DFT results

[DFT-HSE06] F3Pb [Fm-3m]: unit cell dimension a = 9.016 Å, ρ_calc = 4.788 g/cm³, mean nearest-neighbor separation = 2.115 Å, shortest interatomic contact = 2.068 Å
[r²SCAN+D3(BJ)-ATM] Ba3SnS4 [Pmm2]: computed largest spacing between adjacent energy levels near the Fermi level = 1.093 eV, computed energy gap between occupied and unoccupied states = 1.093 eV
[rev-vdW-DF2] Al2GaIn3N6 (100) surface [C2], slab thickness = 5.0 Å: ionization energy = 5.2 eV
[DFT-PBEsol] BiPd4Pt4 (100) surface [I4/mmm], slab thickness = 8.5 Å: work function = 4.9 eV
[HISS] CdCl6V2 [C2/m], 2D slab, 2-layer slab (remark: not the ground state): ionization energy = 7.4 eV
[DFT-r2SCAN] CoSiTa4 [P4/mcc], v_Si× defect, supercell size: 24 atoms, reference: pure elements: defect formation enthalpy ΔHf = 3.8 eV
[DFT-r2SCAN] CoNi4Si10 (100) surface [I4/m], slab thickness = 8.5 Å: surface energy σ = 1.8 J m-2
[DFT-PBEsol] CNTaW (11-20) surface [P-6m2], slab thickness = 7.3 Å: DOS near EF (about ±0.2 eV) = 0.557 states/eV per atom
[DFT-r2SCAN] HgSeTe4Zn4 (010) surface [Cm], slab thickness = 6.4 Å: ionization energy = 5.5 eV
[HISS] CaAuBi2 [P4/nmm], (101) surface, 12.6 Å film: computed VBM–CBM gap = 0.0 eV
[DFT-PBEsol] tetragonal rutile O2Sn, Zn_Sn defect, sublattice concentration 1/8 (remark: doubtful: the moment doesn't fit the electron count, so bands are partly filled on this k-mesh): total magnetic moment per cell = 1.018 μ_B, maximum local spin moment = 0.128 μ_B
[DFT-r2SCAN] Nb2Ru [Fmmm] (remark: doubtful: the average over energy may be far from the value at the Fermi level itself, and can even change the other way): DOS near EF (about ±0.4 eV) = 0.845 states/eV per atom